DFT results

ordered Na<sub>0.5</sub>Li<sub>1.5</sub>Te [P-4m2] by MACE-MPA-0 (machine-learned potential) → elastic constant C44 14.58 GPa, Poisson's ratio (Hill average) 0.214, longitudinal speed of sound in a polycrystal 3.584 km/s, transverse speed of sound in a polycrystal 2.161 km/s, elastic Debye temperature 240.5 K
YInCO [P6<sub>3</sub>mc] by MACE-MPA-0+D3(BJ) (machine-learned potential) → elastic constant C44 40.66 GPa, Poisson's ratio (Hill average) 0.302, longitudinal speed of sound in a polycrystal 5.575 km/s, transverse speed of sound in a polycrystal 2.969 km/s, elastic Debye temperature 391.1 K
TaAgNiCu [I-4m2] by MACE-MPA-0 (machine-learned potential) → elastic constant C44 88.92 GPa, Poisson's ratio (Hill average) 0.364
Tl<sub>2</sub>AsBi [I-42d] by PET-OMAD-S (machine-learned potential) → elastic constant C44 17.54 GPa, Poisson's ratio (Hill average) 0.353, longitudinal speed of sound in a polycrystal 2.553 km/s, transverse speed of sound in a polycrystal 1.215 km/s, elastic Debye temperature 124.6 K
Pd<sub>5</sub>ZnAs [P4/mmm] by PET-OMat-S (machine-learned potential) → elastic constant C44 64.30 GPa, Poisson's ratio (Hill average) 0.341, longitudinal speed of sound in a polycrystal 4.602 km/s, transverse speed of sound in a polycrystal 2.264 km/s, elastic Debye temperature 301.6 K
InGa5AlAs7 [R3m] by PET-MAD-S 1.6 (machine-learned potential) → elastic constant C44 32.73 GPa, Poisson's ratio (Hill average) 0.250, Vickers hardness (empirical estimate) 5.613 GPa, longitudinal speed of sound in a polycrystal 4.680 km/s, transverse speed of sound in a polycrystal 2.701 km/s, elastic Debye temperature 311.1 K
ordered Mg<sub>0.75</sub>Cd<sub>0.125</sub>Zn<sub>0.125</sub>Se [P4/mmm] by MACE-MPA-0 (machine-learned potential) → elastic constant C44 37.98 GPa, Poisson's ratio (Hill average) 0.251, longitudinal speed of sound in a polycrystal 4.929 km/s, transverse speed of sound in a polycrystal 2.842 km/s, elastic Debye temperature 339.9 K
In<sub>2</sub>GaAsSb<sub>2</sub> [P-4m2] by PET-MAD-S 1.6 (machine-learned potential) → elastic constant C44 33.19 GPa, Poisson's ratio (Hill average) 0.282, Vickers hardness (empirical estimate) 3.719 GPa, longitudinal speed of sound in a polycrystal 3.817 km/s, transverse speed of sound in a polycrystal 2.103 km/s, elastic Debye temperature 222.8 K
ordered ZnS<sub>0.25</sub>Se<sub>0.25</sub>Te<sub>0.5</sub> [I-42m] by MACE-MPA-0 (machine-learned potential) → elastic constant C44 30.69 GPa, highest zone-centre vibration of the computed cell 253.0 cm⁻¹, Poisson's ratio (Hill average) 0.306, longitudinal speed of sound in a polycrystal 4.021 km/s, transverse speed of sound in a polycrystal 2.127 km/s, elastic Debye temperature 239.6 K
YTaN<sub>2</sub> [P6<sub>3</sub>/mmc] by PET-OMat-S (machine-learned potential) → elastic constant C44 165.6 GPa, Poisson's ratio (Hill average) 0.224, longitudinal speed of sound in a polycrystal 6.644 km/s, transverse speed of sound in a polycrystal 3.962 km/s, elastic Debye temperature 567.7 K
ordered Hg<sub>0.25</sub>Zn<sub>0.75</sub>S<sub>0.25</sub>Te<sub>0.75</sub> [P3m1] by GAM → elastic constant C44 14.90 GPa, Poisson's ratio (Hill average) 0.334, longitudinal speed of sound in a polycrystal 3.077 km/s, transverse speed of sound in a polycrystal 1.535 km/s, elastic Debye temperature 164.0 K
BaCuSb [P-6m2] by PBEsol → elastic constant C44 27.63 GPa, Poisson's ratio (Hill average) 0.246, longitudinal speed of sound in a polycrystal 3.795 km/s, transverse speed of sound in a polycrystal 2.204 km/s, elastic Debye temperature 239.7 K
CsScTe<sub>2</sub> [R-3m] by PET-MAD-S 1.6 (machine-learned potential) → elastic constant C44 22.34 GPa, Poisson's ratio (Hill average) 0.235, longitudinal speed of sound in a polycrystal 3.440 km/s, transverse speed of sound in a polycrystal 2.024 km/s, elastic Debye temperature 202.0 K
RhPtSi [F-43m] by PBEsol → elastic constant C44 57.55 GPa, Poisson's ratio (Hill average) 0.338, longitudinal speed of sound in a polycrystal 5.330 km/s, transverse speed of sound in a polycrystal 2.635 km/s, elastic Debye temperature 359.9 K
LaY<sub>4</sub>Cu [P4/mmm] by SevenNet-0 (machine-learned potential) → elastic constant C44 6.41 GPa, Poisson's ratio (Hill average) 0.405, longitudinal speed of sound in a polycrystal 3.213 km/s, transverse speed of sound in a polycrystal 1.285 km/s, elastic Debye temperature 139.9 K
Ga<sub>4</sub>SnSb<sub>2</sub>S [I-42m] by PET-OMAD-S (machine-learned potential) → elastic constant C44 34.06 GPa, Poisson's ratio (Hill average) 0.270, longitudinal speed of sound in a polycrystal 3.958 km/s, transverse speed of sound in a polycrystal 2.222 km/s, elastic Debye temperature 247.0 K
NaInS<sub>2</sub> [I-42d] by PET-OMAD-S (machine-learned potential) → elastic constant C44 14.39 GPa, Poisson's ratio (Hill average) 0.373, longitudinal speed of sound in a polycrystal 3.426 km/s, transverse speed of sound in a polycrystal 1.540 km/s, elastic Debye temperature 173.8 K
SrLa<sub>2</sub>Ag [P4mm] by PET-OMat-S (machine-learned potential) → elastic constant C44 16.76 GPa, Poisson's ratio (Hill average) 0.248, longitudinal speed of sound in a polycrystal 2.668 km/s, transverse speed of sound in a polycrystal 1.544 km/s, elastic Debye temperature 155.5 K
InB<sub>3</sub>P<sub>4</sub> [P-4m2] by MACE-MPA-0 (machine-learned potential) → elastic constant C44 33.40 GPa, Poisson's ratio (Hill average) 0.329, Vickers hardness (empirical estimate) 6.268 GPa, longitudinal speed of sound in a polycrystal 6.456 km/s, transverse speed of sound in a polycrystal 3.258 km/s, elastic Debye temperature 447.1 K
ordered CdIn<sub>1.5</sub>Ga<sub>0.5</sub>O<sub>4</sub> [R-3m] by PET-OMAD-S (machine-learned potential) → elastic constant C44 38.66 GPa, Poisson's ratio (Hill average) 0.374, longitudinal speed of sound in a polycrystal 5.325 km/s, transverse speed of sound in a polycrystal 2.388 km/s, elastic Debye temperature 338.7 K
Ca<sub>2</sub>AgCd [Fm-3m] by HSE12s → elastic constant C44 20.06 GPa, Poisson's ratio (Hill average) 0.291, longitudinal speed of sound in a polycrystal 3.418 km/s, transverse speed of sound in a polycrystal 1.856 km/s, elastic Debye temperature 203.2 K
BaCu<sub>2</sub>O<sub>2</sub> [I4<sub>1</sub>/amd] by PET-OMAD-S (machine-learned potential) → elastic constant C44 9.81 GPa, Poisson's ratio (Hill average) 0.376, longitudinal speed of sound in a polycrystal 4.074 km/s, transverse speed of sound in a polycrystal 1.814 km/s, elastic Debye temperature 241.1 K
Hg<sub>3</sub>SSe<sub>2</sub> [I-4m2] by LDA → elastic constant C44 22.73 GPa, Poisson's ratio (Hill average) 0.384, longitudinal speed of sound in a polycrystal 3.132 km/s, transverse speed of sound in a polycrystal 1.359 km/s, elastic Debye temperature 152.4 K
LaAuSi [I-4m2] by MACE-MPA-0 (machine-learned potential) → elastic constant C44 27.69 GPa, Poisson's ratio (Hill average) 0.325, longitudinal speed of sound in a polycrystal 3.802 km/s, transverse speed of sound in a polycrystal 1.935 km/s, elastic Debye temperature 225.1 K
TaVN<sub>2</sub> [P-6] by PET-OMat-S (machine-learned potential) → elastic constant C44 175.4 GPa, Poisson's ratio (Hill average) 0.273, longitudinal speed of sound in a polycrystal 7.127 km/s, transverse speed of sound in a polycrystal 3.983 km/s, elastic Debye temperature 601.1 K
TiTaWRu [P4mm] by MACE-MPA-0 (machine-learned potential) → elastic constant C44 87.82 GPa, Poisson's ratio (Hill average) 0.305, longitudinal speed of sound in a polycrystal 5.275 km/s, transverse speed of sound in a polycrystal 2.793 km/s, elastic Debye temperature 369.1 K
MgPb<sub>2</sub>SSe<sub>2</sub> [P3m1] by PET-OMat-S (machine-learned potential) → elastic constant C44 34.57 GPa, Poisson's ratio (Hill average) 0.282, longitudinal speed of sound in a polycrystal 3.522 km/s, transverse speed of sound in a polycrystal 1.939 km/s, elastic Debye temperature 217.7 K
Ni<sub>2</sub>AuSn [Fm-3m] by LDA → elastic constant C44 73.31 GPa, Poisson's ratio (Hill average) 0.425
MgIn<sub>2</sub>Te<sub>4</sub> [I4/m] by PET-OMAD-S (machine-learned potential) → elastic constant C44 8.16 GPa, Poisson's ratio (Hill average) 0.262, longitudinal speed of sound in a polycrystal 2.308 km/s, transverse speed of sound in a polycrystal 1.310 km/s, elastic Debye temperature 134.5 K
Al<sub>4</sub>NPAs<sub>2</sub> [P-4m2] by PET-OMAD-S (machine-learned potential) → elastic constant C44 55.87 GPa, Poisson's ratio (Hill average) 0.285, Vickers hardness (empirical estimate) 6.710 GPa, longitudinal speed of sound in a polycrystal 6.575 km/s, transverse speed of sound in a polycrystal 3.605 km/s, elastic Debye temperature 453.4 K
Zn<sub>3</sub>InAlSe<sub>6</sub> [R3] by PET-OMat-S (machine-learned potential) → elastic constant C44 19.27 GPa, Poisson's ratio (Hill average) 0.260, longitudinal speed of sound in a polycrystal 3.707 km/s, transverse speed of sound in a polycrystal 2.111 km/s, elastic Debye temperature 236.9 K
W<sub>8</sub>Pd [I4/mmm] by EAM (force field) → elastic constant C44 145.7 GPa, Poisson's ratio (Hill average) 0.289, longitudinal speed of sound in a polycrystal 5.062 km/s, transverse speed of sound in a polycrystal 2.759 km/s, elastic Debye temperature 362.9 K